First-principles data

Within r2SCAN+D3(BJ)-ATM+SOC, YRhC2 (Amm2) (under uniaxial strain of -2% in the [010] direction) (remark: doubtful) is found to have a mean Fermi velocity of 3.613 10⁵ m/s.

Within LDA, NaLaSn2O6 (R3) (remark: doubtful: it includes the strain energy of another functional's geometry) is found to have a formation energy of -2.4 eV/atom.

Cs2Al2SeS3 (Pm) was studied in vdW-DF-cx (remark: doubtful), where its hole mass (harmonic mean over directions) equals 3.239 m_e.

TlGa4AlP6 (P3m1) was studied in PET-OMat-S (machine-learned potential), where its volume equals 22 Å³/atom.

Within r2SCAN+rVV10, GaSc3SeTe5 (Pm) is found to have a density of 5.299 g/cm³, a mean distance to the nearest neighbour of 2.730 Å, a lattice constant a of 7.133 Å, a lattice constant b of 4.025 Å, a lattice constant c of 10.30 Å and a β of the conventional cell of 102.4 °.

HfPt3S3Se5 (Pm) was studied in rev-vdW-DF2, where its formation energy equals -0.7 eV/atom.

Within r2SCAN, ordered Cd0.6Hg0.4S0.2Te0.8 (R3m) is found to have a lattice constant a of 4.550 Å, a lattice constant c of 55.68 Å, a density of 6.393 g/cm³ and a mean distance to the nearest neighbour of 2.755 Å.

Within r2SCAN, GeSe2 (C2221) is found to have a calculated smallest direct gap of 1.575 eV. In experiments on GeSe2 (P21/c), the band gap is 2.5 eV (crystalline).

TaNb2 (Cmcm) was studied in PBEsol, where its calculated band gap equals 0.0 eV.

Within PET-OMAD-S (machine-learned potential), TaZnRhAl (F-43m) is found to have a bulk modulus of 177 GPa.

MoRu (Pm-3m) was studied in RPA@PBEsol (remark: doubtful: it includes the strain energy of another functional's geometry), where its formation energy equals 0.3 eV/atom.

Within r2SCAN+D4, Ca3MgAs2N6 (P1) (remark: doubtful: it includes the strain energy of another functional's geometry) is found to have an energy of mixing from Mg2AsN3 and Ca2AsN3 in the Cmc21 structure of 19.42 meV/atom.